- VTi₂Si₂ [No. 127]: r2SCAN electric field gradient Vzz at Ti -1.22 ×10²¹ V/m², electric field gradient asymmetry η at the titanium nucleus 0.99, magnitude of CQ(Ti) 7.26 MHz, highest pure quadrupole resonance frequency of titanium 1.39 MHz, electric field gradient Vzz at V 1.49 ×10²¹ V/m², electric field gradient asymmetry η at the vanadium nucleus 0.04
- Al₃RhScY₂Si₂ [No. 38]: r2SCAN electric field gradient Vzz at Rh 2.74 ×10²¹ V/m², electric field gradient asymmetry η at the rhodium nucleus 0.83, electric field gradient Vzz at Si -2.92 ×10²¹ V/m², electric field gradient asymmetry η at the silicon nucleus 0.39
- TaZrBiO₆ [No. 163]: r2SCAN bulk elastic modulus 147 GPa
- Bi₃Au₈Sr [No. 160]: r2SCAN interband imaginary permittivity ε″ at 3 eV 17, interband imaginary permittivity ε″ at 5 eV 6.4
- BiFeLa₃ [No. 221]: r2SCAN+rVV10 V/N 28.6 Å³ per atom
- Ag7ScF12 [R-3]: r2SCAN net spin moment 0.10 μ_B/atom
- LaSbO4 [P21/c]: r2SCAN C46 0.8 GPa
- AuRb₆Br₂Cl₃ [No. 12]: r2SCAN+rVV10 electron effective mass along [010] 0.42 m_0, electron m* (∥ c) 1.9 m_0, effective electron mass along a* 10 m_0